First-principles data

DFT-HSE06 run on Cs2 F6 Fe1 Na1 in Fm-3m finished: calculated band gap = 5.14 eV
Stillinger-Weber (force field) run on 15R-zinc monosulfide finished: energy relative to the P63mc structure = 0.01 meV/atom
DFT-PBEsol run on HfB2 in P6/mmm, at 16 GPa finished: density of states within about 0.2 eV of the Fermi level = 0.088 states/eV per atom
DFT (LDA) run on Ge1 O4 Si1 in C2, -0.8% biaxial strain in the (001) plane finished: lattice constant a = 4.853 Å, lattice constant b = 8.801 Å, lattice constant c = 8.283 Å, density = 3.093 g/cm³, mean distance to the nearest neighbour = 1.641 Å, shortest distance from Si to its first shell of neighbours = 1.603 Å
DFT-PBE run on 2H-SiC in P63mc finished: lowest optical phonon at the zone centre (negative if imaginary) = 257.2 cm⁻¹
rev-vdW-DF2 run on Cl2 Ge1 La2 in R-3m finished: volume = 30.4 Å³/atom
PET-MAD-S 1.6 (machine-learned potential) run on As1 Cd1 Cl1 Hg1 in P3m1 (remark: doubtful: it includes the strain energy of another functional's geometry) finished: energy of formation = -0.41 eV/atom
DFT-PBEsol run on antiperovskite Cr₃GaN finished: volume = 10.8 Å³/atom